DFT results

Crystal  Symmetry  Functional  Result
GdYBr6  C2  r2SCAN+rVV10  hole mass (normal to the ab plane) 0.69 m_e; hole mass (along a) 3.2 m_e; hole mass (along b) 4.8 m_e
Bi4V2O11  C2  r²SCAN  hole mass (at 2° from a) 3.5 m_e; hole mass (at 2° from the normal to the ab plane) 4.7 m_e; hole mass (along b) 8.1 m_e
CaLa2CoO6  P2_1/c  r2SCAN+U  hole mass (at 7° from c) 2.9 m_e; hole mass (at 7° from the normal to the bc plane) 7.2 m_e; hole mass (along b) 8.1 m_e
K2CdBiH  P2_1/m  r2SCAN+rVV10  hole mass (along b) 0.14 m_e; hole mass (along a) 18 m_e
Na3Ca(CO3)(PO4)  P2_1/m  r²SCAN  hole mass (along a) 2.5 m_e
BiMgTaO5  P2_1/c  r²SCAN  hole mass (at 10° from c) 2.0 m_e; hole mass (along b) 2.2 m_e; hole mass (at 10° from the normal to the bc plane) 14 m_e
Bi2Cu5B4O14  P-1  r²SCAN  hole mass (at 5° from [01−1]) 2.6 m_e; hole mass (at 35° from the normal to the bc plane) 12 m_e; hole mass (at 23° from [111]) 21 m_e
LiTlMgF6  P4_2nm  r²SCAN  hole mass (in the ab plane) 1.9 m_e
C5H9Cl4FeN2  P21  r2SCAN+rVV10  hole mass (along b) 3.2 m_e; hole mass (at 3° from a) 32 m_e
Chevrel-phase MgMo3Se4  P-1  r²SCAN  hole mass (at 12° from [01−1]) 1.4 m_e; hole mass (at 8° from [111]) 2.3 m_e; hole mass (at 23° from [10−1]) 2.8 m_e
C10H22N4O8  P1  r2SCAN+rVV10  hole mass (at 5° from a) 17 m_e
RbGdMgTe3  Cmcm  r2SCAN+rVV10  hole mass (along a) 0.29 m_e; hole mass (along b) 1.9 m_e; hole mass (along c) 2.3 m_e